Simulation summary

Within LC-ωPBE-D3(BJ)/SMD//B3LYP-D4, the B(OH)<sub>2</sub>-OSi(OH)<sub>3</sub> + F⁻ reaction in water (B-O cleavage, borosilicate glass cluster model) (1 extra explicit H2O, etchant concentration 1 mol/L, stepwise via adduct) (remark: this method missed its lab check; with so few waters the separated reactants lie too high, so the etchant seems too reactive) is found to have a Gibbs energy of the reactant complex relative to the separated reactants (25 °C) of -26.4 kJ/mol, a Gibbs energy of the first transition state relative to the separated reactants (B-F forms, 25 °C) of 10.2 kJ/mol, a Gibbs energy of the intermediate relative to the separated reactants (adduct, 25 °C) of -30.2 kJ/mol, a Gibbs energy of the second transition state relative to the separated reactants (B-O breaks, 25 °C) of 54.1 kJ/mol and a Gibbs energy of the product complex relative to the separated reactants (25 °C) of -25.3 kJ/mol.

Randomly placed Ga atoms on Al sites in NiAl (nickel monoaluminide) [Pm-3m] (concentration 12% on the aluminum sublattice, 6.1 per 100 sites overall) was studied in DFT-PBEsol, where its typical distance from Ga to the nearest Ga equals 3.66 Å, its typical distance from Ga to the nearest Al equals 2.86 Å, its typical distance from Ga to the nearest Ni equals 2.48 Å, its typical distance from Al to the nearest Al equals 2.86 Å, its typical distance from Al to the nearest Ni equals 2.47 Å and its typical distance from Ni to the nearest Ni equals 2.86 Å.

Within G0W0@ωB97X-D3(BJ)//ωB97X-D3(BJ), gaseous MoCpCl(CO) (name: carbonylchloro(cyclopentadienyl)molybdenum) (remark: not checked against measurements) is found to have a binding energy of occupied level 13 (counted from the highest, with levels of like energy grouped) of 15.1 eV, a binding energy of occupied level 14 (counted from the highest, with levels of like energy grouped) of 15.3 eV, a binding energy of occupied level 15 (counted from the highest, with levels of like energy grouped) of 18.4 eV, a binding energy of occupied level 16 (counted from the highest, with levels of like energy grouped) of 18.4 eV, a binding energy of occupied level 17 (counted from the highest, with levels of like energy grouped) of 18.8 eV and a binding energy of occupied level 18 (counted from the highest, with levels of like energy grouped) of 23.4 eV.

Within DFT-HSE06, the Ga<sub>Si</sub>–Cu<sub>i</sub> pair in alpha-quartz silica (charge +1, spin 1/2, about C1 symmetry, nucleus: O with 2 Si at 1.63 to 1.64 Å, 2.67 Å from the atom with the most spin) is found to have an isotropic ¹⁷O hyperfine coupling a of -9.33 MHz, an axial ¹⁷O hyperfine coupling b (A∥ = a + 2b) of -2.29 MHz, a quadrupole coupling eQVzz/h of ¹⁷O of -5.00 MHz, a field-gradient asymmetry η of 0.63, a net spin on the atom (in its Voronoi cell) of 0.011 electrons and a net s spin on the atom (in its PAW sphere) of 0.001 electrons.

Within r2SCAN-D4//ωB97X-D3(BJ), the post-reaction complex of the ligand exchange RuCl₄ + Al(C₂H₅)₃ → Ru(C₂H₅)Cl₃ + Al(C₂H₅)₂Cl in the gas phase (singlet spin state) (remark: not checked against measurements; a ground state's spin is unsure) is found to have an enthalpy at 298 K relative to the separated reactants of -244.5 kJ/mol.

Within HSE06 (relaxed in HSE06) + transition-state theory with r2SCAN prefactors, H interstitial in amorphous In-Ga-Sn-O (In:Ga:Sn = 4:1:1) (average over samples) (remark: a learned potential made the glass; the activation energy is too high, to judge by measurements on In-Ga-Zn oxides) is found to have an activation energy of the defect's diffusivity (charge +1, 100 to 400 °C) of 1.36 eV.

Within HISS, the Cl<sub>O</sub> defect in monoclinic zirconia (O site in a shell of 3 Zr, mean radius 2.09 Å, charge states +3 and +2 with net moments of 0 μB and 1 μB respectively, the +2 state being metastable) (remark: it has rearranged away from the named sites; the same atoms are lower as another defect; one charge is never the lowest (negative U); one vibration describes it poorly; the host also self-traps holes; such barriers missed their lab check, and real ones can be far lower) is found to have a classical capture barrier from the configuration-coordinate curves (hole capture at charge +2) of 0.58 eV.

polar orthorhombic (Pca21) Hf0.5Zr0.5O2 with Ba on 3.12% of the cation sites and Ta on 6.25% of the cation sites (stress-free, one quasi-random Zr15Hf14Ta2BaO64 cell) was studied in DFT-HSE06 (remark: not checked against measurements), where its Hill bulk modulus equals 197 GPa and its Hill shear modulus equals 105 GPa.

The Ti<sub>Hf</sub>–Y<sub>Hf</sub> pair in ordered Hf<sub>0.5</sub>Zr<sub>0.5</sub>O<sub>2</sub> [Pc] (polar orthorhombic phase, Hf and Zr in alternate (001) planes, charge 0, spin 1/2, about C1 symmetry, nucleus: Ti with 7 O at 1.87 to 2.35 Å, part of the defect, 2.14 Å from the atom with the most spin) was studied in DFT-HSE06 (remark: transition-metal guests' couplings missed their lab check; a lower, rearranged state exists; much of the isotropic part may be the PAW potential's error; the orbital term is left out, and may be large), where its principal ⁴⁷Ti hyperfine value (smallest in size) equals 2.89 MHz, its principal ⁴⁷Ti hyperfine value (middle in size) equals 3.42 MHz, its principal ⁴⁷Ti hyperfine value (largest in size) equals 3.91 MHz and its core-polarization part of the isotropic ⁴⁷Ti hyperfine coupling equals -2.10 MHz.

Within DFT-HSE06, the Si<sub>i</sub> defect in 3C-silicon carbide (net spin moment: 0 μB for charge +4, 1 μB for charge +3) (remark: depends on the cell's size; such energies were too low in their lab check) is found to have a vertical emission energy if radiative (electron capture at charge +4) of 0.66 eV, a vertical photoionization energy (electron release from charge +3) of 0.93 eV, a vertical emission energy if radiative (hole capture at charge +3) of 1.30 eV and a vertical photoionization energy (hole release from charge +4) of 1.56 eV.

Within B2GP-PLYP-D3(BJ)//ωB97X-D3(BJ), the gas-phase ion-pair formation e⁻ + VPhCl3 → VPhCl2⁺ (rearranged) + Cl⁻ + e⁻ (remark: not checked against measurements) is found to have a thermochemical threshold energy at 0 K of 7.77 eV.

The reaction Si-H + NH3 → Si-NH2 + H2 of one molecule with one Si-H bond in hydrogenated amorphous silicon, with 10% H (modelled as H12Si108) (at one 1.5 Å bond picked as typical, with the attacked Si bonded to H at 1.50, Si at 2.35, Si at 2.36 and Si at 2.36 Å, and the leaving H to 1 Si) was studied in r2SCAN+rVV10 (remark: this method missed its lab check on reaction energies; a learned potential made the glass; some cells of the glass have a lower form), where its reaction energy (from the free gas and the empty glass, with the by-product removed to the gas, negative if favourable) equals 0.01 eV.

the reaction CH3CCH3* → CH3CCH2* + H* on Al-terminated Ni2Al3(10-11) was studied in harmonic transition-state theory on rev-vdW-DF2 (remark: this method missed its lab check on barriers), where its log10 of the forward rate constant in s⁻¹ (200 °C) equals 3.1, its log10 of the forward rate constant in s⁻¹ (300 °C) equals 4.9, its log10 of the forward rate constant in s⁻¹ (400 °C) equals 6.1 and its log10 of the backward rate constant in s⁻¹ (300 °C, per site at unit coverages) equals 4.3.

Within r2SCAN+rVV10, CHF<sub>3</sub> adsorption on Si<sub>0.5</sub>Ge<sub>0.5</sub>(100), each dimer OH-terminated at Si and H-terminated at Ge, in an alternating (zigzag) arrangement along the row (adsorbed without dissociation, 0.82/nm²) (remark: one random arrangement of the alloy) is found to have a deformation energy of the surface of 0.02 eV, a deformation energy of the adsorbate of 0.01 eV, an interaction energy of the deformed adsorbate and surface of -0.40 eV, a nonlocal dispersion term of the adsorption energy of -0.17 eV, a zero-point energy change on adsorption of 0.02 eV and a highest harmonic wavenumber of the adsorbate of 3159 cm-1.

an intermediate of the gas-phase ligand exchange Ta((CH3)3CN)(N(CH3)2)3 + SiH2Cl2 → TaH((CH3)3CN)(N(CH3)2)2 + SiHCl2N(CH3)2 (2S+1 = 1, bonds present: old and new, off-path structure) was studied in PBE0-D3(BJ)//ωB97X-D3(BJ) (remark: not checked against measurements), where its enthalpy at 298 K relative to the separated reactants equals -35.4 kJ/mol.

Re on Sc's site in cubic Sc2O3 [Ia-3] (on the 8a site with 6 O neighbours at a mean 2.12 Å) was studied in r2SCAN with HSE06 band edges, where its zero phonon line (electron capture at charge +2) equals 3.46 eV, its relaxation energy (electron capture at charge +2) equals 0.89 eV, its mean phonon energy (electron capture at charge +2) equals 82 meV, its lower bound on the Huang Rhys factor (electron capture at charge +2) equals 10.9, its classical barrier to nonradiative capture (electron capture at charge +2) equals 1.85 eV and its emission width at 300 K (electron capture at charge +2) equals 0.67 eV.